Si(100)-(2×1), with one H on each dimer atom, band of the bend of SiH bonded to three Si (2 modes per cell) at the reacting site before the step Si-H* + HfCl4 → Si-Cl* + HfHCl3, 1.2 nm² cell by r2SCAN+rVV10 => ν̃_harm of the band's lowest-wavenumber component 613 cm-1, harmonic wavenumber of the highest mode in the band 621 cm-1